{"compound": "ordered Cd0.5Mg0.25Zn0.25Cl2", "system": "nanosheet", "method": "PET-OMat-S (machine-learned potential)", "mixing enthalpy ΔH_mix with respect to CdZnCl4 and CdMgCl4 in the same 2D structure [meV/atom]": 0.485}